compound, symmetry, system, theory, remark, result
"hydroxylated tetragonal SrTiO3(001) surface with SrO termination in reconstructed form, carrying OH that bridge two Sr and lattice OH, after 0.8 HCl per nm² have adsorbed", -, "reaction HCl(g) → HCl(surface, split or whole), simulation cell with a 1.21 nm² cross-section parallel to the surface", (RPA+rSE)@PBEsol//r2SCAN+rVV10, "not checked against measurements; a rebuilt layer, which a real surface needn't reach; rSE may overbind here", mean energy change of the reaction on going from zero to this coverage -1.91 eV
polar o-ZrO2 co-doped with cation-site Sc (3.12%) and anion-site H (1.56%), -, "zero stress, single Zr31ScO63H SQS, single domain, axis 1 ∥ long axis, axis 3 ∥ P (fluorite reference)", r2SCAN+rVV10, -, "e33 (clamped-ion) 0.65 C/m²; e33 − e33^(0), with e33^(0) the clamped-ion term -2.20 C/m²; C33 (clamped-ion) 419 GPa"
wet-etch step in which aqueous F⁻ together with NH4⁺ breaks the Si-Ge bond of SiH(OH)2-GeH3 (cluster model for SiGe), -, "3 more waters included explicitly, 1 mol dm⁻³ etchant with its components already associated, proceeds associatively", ωB97M-V/SMD//B3LYP-D4, this method missed its lab check; the change with temperature is unreliable; ωB97M-V's barriers for Ge and SiGe are far above those from measured etch rates, maximum Gibbs energy rise from the reactants or any minimum to a later transition state at 80 °C 41.5 kJ mol⁻¹; log10 of the reaction rate per bond in 1/s from the Eyring equation at 80 °C with the preassociated etchant complex at 1 M 6.7
6-cation-layer rutile (P42/mnm) SnO2(110) slab in vacuum, -, "2×1 lateral cell (43 Å²), no adsorbates, 1 substitutional Ti at Sn sites, dopants in the subsurface cation layer", PBEsol on r2SCAN+rVV10 geometries, the same calculation in r2SCAN+rVV10 missed its lab check, "titanium segregation energy E_seg (zero at mid-film, negative = more stable) -0.098 eV per Ti"
"Br adsorbed on clean InP(110), coverage 10.9 nm⁻²", -, "reaction Br(g) → Br(surface), simulation cell with a 1.47 nm² cross-section parallel to the surface", r2SCAN+rVV10, "this method missed its lab check on metals; a rebuilt layer, which a real surface needn't reach", mean energy change of the reaction on going from zero to this coverage -2.60 eV
(0001) surface of β-Si3N4 bearing 6.0 NH2 and 6.0 NH per square nanometer, -, "band of the antisymmetric N-H stretch of weakly hydrogen-bonded NH2 bonded to Hf and Si (the lower in wavenumber of 2 such; one mode per cell) at the reacting site after the step N-HfCl2(NH2)* + NH3 → N-HfCl(NH2)2* + HCl (earlier: HfCl4 binds at N-H and loses Cl as HCl, then NH3 replaces the grafted group's Cl with NH2, releasing HCl), cell covering 1.5 square nanometres", DFT-PBEsol, such values missed their lab check in r2SCAN+rVV10; the product may have lower forms, harmonic frequency ω 3403 cm^-1
aqueous Si–N cleavage of the SiF3-NHSiF3 cluster model of SiN_x with water as the reactant and H3PO4 as the promoter, -, "explicit solvation by 3 further H2O, 1 mol dm⁻³ etchant, by an associative mechanism", ωB97M-V/C-PCM//B3LYP-D4, "this method missed its lab check; no saddle was found, so a constrained structure stands in for it", Gibbs free energy change at 25 °C from the separated reactants to transition state 1 (Si-O bond-forming step) 34.3 kJ mol⁻¹
amorphous In-Ga oxide (In:Ga = 3:1), -, "O atom (bonded to 4 In at 2.09 to 2.56 Å), defect-free, quenched sample 6", LAK on r2SCAN geometries, "such values missed their lab check; a learned potential made the glass; the sign means little, as η is near 1", NQCC C_Q for ¹⁷O -2.15 MHz
amorphous phase of In-Ga-Zn-O with 2:3:1 cation stoichiometry, -, "O atom (bonded to 2 In and 1 Ga at 1.83 to 2.19 Å), pristine, quenched model 3", r2SCAN with semicore states, such values missed their lab check; a learned potential made the glass, NQCC C_Q for ¹⁷O -2.15 MHz
"Li-Hf codoped zincblende GaN with 8.33% and 16.7% of the cations replaced, respectively", -, "stress-free, Ga36Hf8Li4N48 SQS supercell, one configuration", HSE06 on r2SCAN+rVV10 geometries, not checked against measurements, energy relative to the wurtzite phase 87.8 meV per formula unit
the reaction H2O* → OH* + H* on Ru(10-15) precovered with 1.2 chd per nm², -, "1.69 nm² cell, chd: 1,3-cyclohexadiene", rev-vdW-DF2, this method missed its lab check on clean surfaces' barriers; the clean surface's cell may differ in width, ΔETS relative to the clean surface (gas-phase reference for both) 0.26 eV
cassiterite (SnO2), -, "complex of niobium substituting for tin and indium substituting for tin, charge +1, spin 1/2, about Cs symmetry, nucleus: Nb with 6 O at 1.90 to 2.05 Å, part of the defect, 5.02 Å from the atom with the most spin", PBEsol on HSE06 geometries, not checked against measurements, ⁹³Nb quadrupolar coupling constant (CQ) 33.4 MHz
amorphous InGaZnO4 with 6.9 OH per nm², -, "surface O atom (bonded to H and Ga, and to Ti of the adsorbate; donating an H bond to O; 1.4 Å below the adsorbate-free surface's top heavy atom) beside the adsorbed product of the step O-Ti(OiPr)3* + H2O → O-Ti(OH)(OiPr)2* + iPrOH (earlier: Ti(OiPr)4 binds at O-H and loses OiPr as iPrOH), coverage 0.86 per nm²", r2SCAN on r2SCAN+rVV10 geometries, "one small patch, and a learned potential made the glass; the surface is metastable, as it has a lower form; the product may have lower forms", "O Bader charge (ground state) -1.32 e; final-state Bader charge of O, including the core-hole charge -0.86 e"
amorphous In-Zn-O with In:Zn = 1:2, -, "In atom (bonded to 5 O; to 6 O without the defect; 2.27 Å from the defect) at an O vacancy (charge 0; the missing O was bonded to 2 In and 2 Zn; nearest metals Zn at 1.5 Å, Zn at 1.6 Å, In at 2.3 Å, In at 2.6 Å and Zn at 2.9 Å)", HSE06 on r2SCAN geometries, "such values missed their lab check, which had only other elements; a learned potential made the glass", C_Q (e²qQ/h) of ¹¹⁵In -146 MHz
wurtzite AlN, "P6_3mc, hexagonal", "complex of a vacancy on the nitrogen sublattice and gallium substituting for aluminum, total spin moment of 1 μB in the +2 charge state and 0 μB in the +1 charge state", DFT-HSE06, such values missed their lab check, "spectral width of the emission at T = 0 K (e⁻ capture, initial q = +2) 0.53 eV"
reaction W(cyclo[CCHCHCHCHCH])* → W* + cyclo[CCHCHCHCHCH]* on Si-terminated tetragonal WSi2(112) precovered with 14.5 Si per nm², -, 1.24 nm² of surface per periodic cell, rev-vdW-DF2, this method missed its lab check on clean surfaces' barriers; the search may have missed a lower arrangement of the layer; the clean surface's value is doubtful, ΔETS relative to the clean surface (gas-phase reference for both) -0.08 eV
amorphous phase of In-Ga-Zn-O with 3:2:1 cation stoichiometry, -, "O atom (bonded to 1 In and 2 Ga; 3.27 Å from the defect) at interstitial H (charge -1; as a hydroxyl; nearest metals Ga at 2.3 Å, Zn at 2.6 Å, In at 2.7 Å, Ga at 2.7 Å and Ga at 3.0 Å)", DFT-r2SCAN, "not checked against measurements; a learned potential made the glass; it may ionize in a larger cell; metals trap two of the electrons, and in HSE06 such forms are almost never as stable as charge +1; without the cell's charged background, about 0.2 eV higher per unit of positive charge; with the core hole its sign may differ", O 1s BE shift (initial state only) vs. mean O BE of the defect-free film 0.50 eV; initial-state O 1s core-level binding energy shift relative to the same atom in the defect-free structure -0.01 eV
unsupported 8-cation-layer Hf0.5Zr0.5O2 (210) slab cleaved from the antipolar Pbca phase, -, "orientation given in the axes of a 10.0 × 5.2 × 5.1 Å cell, Hf planes alternating with Zr planes, 3 H2O per surface, in-plane cell area 73 Å²", PBEsol on r2SCAN+rVV10 geometries, the same calculation in r2SCAN+rVV10 missed its lab check, "γ_surf (mean of both faces, relative to the crystal and free H2O at 0 K) 0.46 J/m2; E_ads per H2O on the clean slab (negative if exothermic) -1.720 eV"
reaction Rh(C2H4)2(acac)* → Rh(C2H4)(acac)* + C2H4* on Rh(111) precovered with 6.4 CH3 per nm², -, "1.57 nm² cell, acac: acetylacetonate", harmonic transition-state theory on RPBE//rev-vdW-DF2, "a lower path may have been missed; DFT didn't follow the whole path; may be too fast, as any rise to the separated fragments isn't counted; the reactant is unbound in this method, so this means little", log10 of the forward rate constant in s⁻¹ at 200 °C -22.6; log10 of the forward rate constant in s⁻¹ at 300 °C -16.7; log10 of the forward rate constant in s⁻¹ at 400 °C -12.5
amorphous In-Zn oxide (In:Zn = 5:1), -, "O atom (bonded to 4 In; 3.61 Å from the defect) at an O vacancy (charge +2; the missing O was bonded to 4 In; nearest metals In at 2.1 Å, In at 2.4 Å, In at 2.6 Å, In at 3.1 Å and In at 3.1 Å)", DFT-r2SCAN, "not checked against measurements; a learned potential made the glass; without the cell's charged background, about 0.2 eV higher per unit of positive charge; with the core hole its sign may differ", O 1s BE shift (initial state only) vs. mean O BE of the defect-free film 0.53 eV; initial-state O 1s core-level binding energy shift relative to the same atom in the defect-free structure 0.34 eV
"diamond(111), with one H on each top C atom, after replacing 9.1 H per nm² by F", -, "reaction H(surface) + HF(g) → F(surface) + H2(g), simulation cell with a 0.88 nm² cross-section parallel to the surface", rev-vdW-DF2//r2SCAN+rVV10, r2SCAN+rVV10 missed its lab check on metals, "mean energy change of the reaction on going from zero to this coverage 0.80 eV; avg. reaction energy, initial coverage 4.6 nm⁻², final coverage as stated 0.96 eV"
single H-for-Ir substitution 0.8 Å under the terminating Si plane of IrSi(011), -, "b < a < c, H sits off-centre in its vacancy, formation of the vacancy included", RPBE on rescaled rev-vdW-DF2 geometries, "the same calculation in rev-vdW-DF2 missed its lab check on pure metals; metastable, as the impurity lies lower away from the site", "defect formation energy of substitutional H at Ir site, referenced to gaseous ½ H2 and elemental solid Ir 1.33 eV; segregation energy relative to the equivalent site 3.5 Å below the surface (negative if this site is favored) -0.29 eV"
vapor-phase conversion of MoO2Br2 and GeH3 into MoO2Br and GeH3Br by an abstraction mechanism, -, -, collision-limit rate theory on PBE0-D3(BJ)//ωB97X-D3(BJ), "not checked against measurements; no saddle was found, and the real rate may be far lower", log10 of an upper bound on the high-pressure-limit rate coefficient in cm³ molecule⁻¹ s⁻¹ at 100 °C -9.7; log10 of an upper bound on the high-pressure-limit rate coefficient in cm³ molecule⁻¹ s⁻¹ at 200 °C -9.6; log10 of an upper bound on the high-pressure-limit rate coefficient in cm³ molecule⁻¹ s⁻¹ at 300 °C -9.5; log10 of an upper bound on the high-pressure-limit rate coefficient in cm³ molecule⁻¹ s⁻¹ at 400 °C -9.5
a shorted capacitor of polar (Pca21) HfO2 (001) between Mo(110) electrodes, -, "8 cation planes thick, bcc Mo strained to fit the film, abrupt single-domain model, polarization counted from cubic fluorite, with 1/2 O added for each outermost cation at its top interface, polarized toward the top interface", LDA on r2SCAN+rVV10 geometries, not checked against measurements, electric field in the film perpendicular to the interfaces (positive in the polarisation direction) -0.7 MV/cm